DFT results

alpha-cristobalite SiO$_2$ (101) surface carrying 4.9 × 10¹⁴ single silanols/cm², band of the Si-O stretch of OH bonded to Hf and Si (one mode per cell) at the reacting site after the step O-Hf(OMe)3* + H2S → O-Hf(OMe)2(SH)* + MeOH (earlier: Hf(OMe)4 monomer binds at O-H and loses OMe as MeOH), 1.6 nm² cell
functional: r²SCAN+rVV10
remark: not checked against measurements; the product may have lower forms; less sure, as it couples to atoms that were held
infrared intensity I$_⊥$ (per cell, field perpendicular to the surface plane): 17 km/mol